Computed values

- clean (111) surface of copper, reaction HfCl4 → HfCl3* + Cl* at a full inhibitor layer of phenylphosphonic acid (bound by PhPO3H2 → PC6H6O3* + ½ H2; 4.7 per nm²), less one molecule per cell,, 1.48 nm² cell: r2SCAN+rVV10 (remark: not checked against measurements; the inhibitors move aside, over an unknown barrier; the top may be a constrained point on the way into the layer) transition-state energy referenced to the reactants at infinite separation -0.31 eV, inhibitor-induced shift in transition-state energy (inhibited minus uninhibited surface, each at its best site) 0.80 eV
- amorphous HfO2 with 6.7 OH per nm², reaction HfCl4 → HfCl3* + Cl* at a full inhibitor layer of 1,2-ethanedithiol (bound by ethanedithiol + OH* → C2H5S2* + H2O; 3.3 per nm²), 1.19 nm² cell, gas at 10 Pa: transition-state theory on ωB97M-V//r2SCAN+rVV10 (remark: not checked against measurements; one patch of a glass that a learned potential made; the product can fall back, so it assumes a further step that takes 1 s; with estimated vibrations) log10 of the net rate per site in s⁻¹ at 150 °C, ignoring competing reactions -6.8, log10 of the net rate per site in s⁻¹ at 250 °C, ignoring competing reactions -7.4, log10 of the net rate per site in s⁻¹ at 350 °C, ignoring competing reactions -8.3
- clean (110) surface of molybdenum, reaction ZnEt2 → ZnEt* + Et* (ZnEt2 = diethylzinc) at a full inhibitor layer of butanethiol (bound by BuSH → C4H9S* + ½ H2; 5.9 per nm²), 1.54 nm² cell: optB88-vdW//r2SCAN+rVV10 (remark: not checked against measurements; from a constrained structure, not a true saddle; the inhibitors move aside, over an unknown barrier; the top may be a constrained point on the way into the layer) transition-state energy referenced to the reactants at infinite separation 1.70 eV, inhibitor-induced shift in transition-state energy (inhibited minus uninhibited surface, each at its best site) 3.36 eV
- amorphous RuO₂ film on Ru(0001) bearing 3.8 OH/nm² (model of the native oxide on Ru), reaction MoCl5 → MoCl4* + Cl* at a full inhibitor layer of aniline (bound by aniline + OH* → C6H6N* + H2O; 3.8 per nm²), 1.57 nm² cell: r2SCAN+rVV10 (remark: not checked against measurements; from a constrained structure, not a true saddle; its electronic state is in doubt; one patch of a glass that a learned potential made; the top may be a constrained point on the way into the layer) transition-state energy referenced to the reactants at infinite separation -0.24 eV, inhibitor-induced shift in transition-state energy (inhibited minus uninhibited surface, each at its best site) 2.01 eV
- pristine (100) surface of TiN, reaction [C4H6O2]H* + RuO4 → [C4H6O2]ORuO2(OH)* at a full inhibitor layer of butanoic acid (bound by nPrCOOH → C4H7O2* + ½ H2; 5.6 per nm²), 1.78 nm² cell: rev-vdW-DF2//r2SCAN+rVV10 (remark: not checked against measurements; an unconfirmed saddle) transition-state energy referenced to the reactants at infinite separation 0.50 eV
- Si(100)-(2×1):Cl with one Cl per dimer atom, reaction Ru(tmm)(CO)3 → Ru(tmm)(CO)2* + CO (Ru(tmm)(CO)3 = tricarbonyl(trimethylenemethane)ruthenium), 1.18 nm² cell, gas at 10 Pa: transition-state theory on optB88-vdW//r2SCAN+rVV10 (remark: not checked against measurements) EA (Arrhenius) for volatile product desorption at 250 °C 0.11 eV, log10 k_des (k_des in s⁻¹) for the gaseous product at 250 °C 12.3
- clean (110) surface of tungsten, reaction Hf(NMe2)4 → C8H23HfN4* + H* (by C-H scission; Hf(NMe2)4 = tetrakis(dimethylamido)hafnium) at a full inhibitor layer of pentanenitrile (bound by BuCN → C5H8N* + ½ H2; 2.7 per nm²), less one molecule per cell,, 1.48 nm² cell: r2SCAN+rVV10 (remark: an unconfirmed saddle) TS bond length of the reacting C–H pair 1.59 angstrom, TS bond length of the reacting H–W pair 1.85 angstrom, TS bond length of the reacting C–W pair 2.38 angstrom
- (0001)-oriented Ru with a (2×2) superstructure of hcp-bound O (one O per four surface Ru atoms), reaction C3H9Si* → CH3* + C2H6Si* at a full inhibitor layer of (dimethylamino)trimethylsilane (bound by SiMe3(NMe2) → SiC3H9* + C2H6N*; 1.1 per nm²), 1.76 nm² cell: transition-state theory on rev-vdW-DF2//r2SCAN+rVV10 (remark: r2SCAN+rVV10 missed its lab check on layers' densities and losses; faster ways of decomposing weren't searched; the product can fall back, so it assumes a further step that takes 1 s; the products may lie far above their lowest places; with estimated vibrations) log10 of the net rate per site in s⁻¹ at 150 °C, ignoring competing reactions -10.0, log10 of the net rate per site in s⁻¹ at 250 °C, ignoring competing reactions -8.2, log10 of the net rate per site in s⁻¹ at 350 °C, ignoring competing reactions -7.0, log10 of the net rate per site in s⁻¹ at 450 °C, ignoring competing reactions -6.1
- bare Co(0001), HfCl4 adsorbed on a full inhibitor layer of trimethoxy(propyl)silane (bound by Si(nPr)(OMe)3 → SiC6H15O3* + ½ H2; 1.4 per nm²), less one molecule per cell,, 1.47 nm² cell, gas at 10 Pa: transition-state theory on rev-vdW-DF2//r2SCAN+rVV10 (remark: not checked against measurements; the inhibitors move aside, over an unknown barrier; with estimated vibrations) log₁₀ of the equilibrium fractional surface coverage of the undissociated molecule at 250 °C, reactions excluded 0.0
- hydroxylated hexagonal La₂O₃(0001) (10.0 OH/nm²), MoO2Cl2 adsorbed, 1.20 nm² cell, gas at 10 Pa: transition-state theory on optB88-vdW//r2SCAN+rVV10 (remark: not checked against measurements; includes a surface proton's move; the slab has a lower form; the surface has many forms, and lower ones may exist) log₁₀ of the equilibrium fractional surface coverage of the undissociated molecule at 250 °C, reactions excluded 0.0
- clean (001) surface of C54-TiSi₂, reaction Hf(MeCp)2Me2 → C14H19Hf* + H* (by C-H scission; Hf(MeCp)2Me2 = dimethylbis(methylcyclopentadienyl)hafnium), 1.57 nm² cell: RPBE//r2SCAN+rVV10 (remark: r2SCAN+rVV10 missed its lab check on barriers; includes a rearrangement of the surface; the slab has a lower form) reaction barrier from the adsorbed state 0.95 eV
- β-Si₃N₄(0001) surface terminated with 6.0 OH nm⁻² and 6.0 NH nm⁻², reaction O-H* + Ru(C6H6)(chd) → O-Ru(chd)(C6H6·H)* (Ru(C6H6)(chd) = (benzene)(1,3-cyclohexadiene)ruthenium), 1.50 nm² cell, gas at 10 Pa: transition-state theory on HSE06-D3(BJ)//r2SCAN+rVV10 (remark: r2SCAN+rVV10 missed its lab check on sticking probabilities; a lower path may exist; the product can fall back, so it assumes a further step that takes 1 s; the slab has a lower form; with estimated vibrations) log10 of the net rate per site in s⁻¹ at 150 °C, ignoring competing reactions -21.3, log10 of the net rate per site in s⁻¹ at 250 °C, ignoring competing reactions -20.2, log10 of the net rate per site in s⁻¹ at 350 °C, ignoring competing reactions -19.3, log10 of the net rate per site in s⁻¹ at 450 °C, ignoring competing reactions -18.7